Simulation summary

According to HISS, the Ti$_5$Te$_4$ (110) surface (I4/m) (7.1-Å-thick slab) has a N(E) within ~0.2 eV of E$_F$ of 0.407 states/eV per atom.
At the PBEsol level, the Sc$_2$Ti$_2$Sn$_2$N (001) surface (I4/mmm) (22.1-Å-thick slab) shows a work function φ of 3.65 eV.
According to PBEsol, the Co$_2$Ge$_3$O$_8$ (100) surface (C2/m) (9.5-Å-thick slab) has a magnetic moment of 0.46 Bohr magnetons per atom.
According to r2SCAN+rVV10, N substituting for S in a sheet of ZrS2 (1 in 24) (remark: doubtful) has a work function φ of 7.08 eV.
According to LDA, Al substituting for In in Ti2InN (R-3m) (1 in 7) has a N(E) within ~0.4 eV of E$_F$ of 0.557 states/eV per atom.
According to SOGGA, the (110) surface of Ti4CO (I41md) (9.9 Å film) (remark: doubtful: it includes the strain energy of another functional's geometry) has a γ$_{surf}$ of 3.06 J m⁻².
At the PBEsol level, Mn on the Co site (Mn$_\text{Co}$) (site 2 of 9) in Ru$_4$IrCo$_9$ (P3m1) (2.78% Mn doping) (remark: doubtful) shows a total spin moment m$_s$ of the cell of 49.43 μB.
According to r2SCAN, Ag substituting for Cu (next to 6 Cu and 6 Ni) in Ru2Ni3Cu2 (R3m) (25% Ag) (remark: doubtful) has a total spin moment m$_s$ of the cell of 4.202 μB.
According to HSE06, Be$_8$HfZr$_3$ (Fmmm) has a N(E) within ~0.4 eV of E$_F$ of 0.473 states/eV per atom and an alloy formation enthalpy from the P6/mmm parent compounds Be$_2$Hf and Be$_2$Zr of 0.396 meV per atom.
At the PBEsol level, Mg2Ac4Ni2O11N (P4/mmm) (middle pair) (remark: doubtful: the reference from which the result counts may be unsound) shows a pair association energy (negative favors association) of 0.061 eV.
At the TPSS level, ZrTa$_2$Ge$_6$ (C222) (remark: doubtful: it includes the strain energy of another functional's geometry) shows an alloy formation enthalpy from the P6222 parent compounds ZrGe$_2$ and TaGe$_2$ of -13.91 meV per atom.
At the PBEsol level, the Ge$_3$Si$_6$C (11$\bar{2}$0) surface (R3m) (7.5-Å-thick slab) shows a mean nearest-neighbour distance of 2.212 angstrom, a z$_{max}$ − z$_{min}$ of the slab's atomic positions of 6.831 angstrom and a minimum interatomic distance of 1.807 angstrom.
At the r2SCAN level, neutral Te on the Cd site (Te$_\text{Cd}$) (site 5 of 6) in Cd$_6$HgTe$_7$ (R3m) (42-site supercell, all Δμ = 0 relative to the elemental phases) shows an E$_f$ of 2.48 eV.
At the PET-MAD-S 1.6 (machine-learned potential) level, Ti$_5$MoSi$_2$ (P$\bar{4}$m2) shows an enthalpy of formation of -0.51 eV per atom.
At the PBEsol level, neutral Rh on the Mg site (Rh$_\text{Mg}$) (site 1 of 2) in Mg$_2$FeRh$_4$Ge (P4/mmm) (32-atom supercell) shows a N(E) within ~0.4 eV of E$_F$ of 0.457 states/eV per atom, a spin polarization near the Fermi level of -8.45 %, a total spin moment m$_s$ of the cell of 17.41 μB and a maximum spin magnetic moment on a single atom of 3.313 μB.
At the r2SCAN level, ZnHg3S2TeSe (Imm2) shows a ρ of 7.091 g/cm3, a mean nearest-neighbour distance of 2.530 angstrom, a lattice constant a of 8.498 angstrom, a lattice parameter b of 8.565 angstrom, a lattice parameter c of 12.07 angstrom and an avg. distance from Zn to its 4 NNs of 2.490 angstrom.
According to r2SCAN, the (010) surface of FrSeO2F (P21/m) (16.5 Å film) (remark: doubtful: the cell isn't fully relaxed) has an E$_{vac}$ − E$_{CBM}$ of 2.89 eV.
At the HSE06 level, the (100) surface of La2Ni4P3 (I-4m2) (3.9 Å film) (remark: doubtful: it includes the strain energy of another functional's geometry) shows a γ$_{surf}$ of 1.55 J m⁻².
At the optPBE-vdW level, neutral Fe on the Pt site (Fe$_\text{Pt}$) in Mn$_2$Fe$_3$PtNi$_2$ (Pm) (32-atom supercell) shows a N(E) within ~0.4 eV of E$_F$ of 1.180 states/eV per atom, a spin polarization near the Fermi level of -26.72 %, a total spin moment m$_s$ of the cell of 67.21 μB and a maximum spin magnetic moment on a single atom of 3.241 μB.
At the HSE06 level, Cd on the Mg site (Cd$_\text{Mg}$) (14-fold site) in Mg$_3$La$_4$Ge (P4/mmm) (1/12 substitution) shows a N(E) within ~0.4 eV of E$_F$ of 0.747 states/eV per atom.
At the HSE06 level, the (110) surface of BaGeP2 (I-42d) (5.1 Å film) shows a theoretical direct band gap of 2.164 eV.
At the r2SCAN level, Mg$_{10}$NiRh$_{11}$P$_2$ (Cm) shows a N(E) within ~0.4 eV of E$_F$ of 0.315 states/eV per atom.
At the r2SCAN level, the CaLa$_3$Pt$_2$ (110) surface (Pmc2$_1$) (13.0-Å-thick slab) shows a N(E) within ~0.2 eV of E$_F$ of 0.936 states/eV per atom.
According to LDA, a neutral Nb vacancy defect (v$_\text{Nb}$) (site 1 of 2) in TaNb$_2$MoS$_8$ (Pmm2) (24-atom supercell) has a N(E) within ~0.4 eV of E$_F$ of 0.509 states/eV per atom.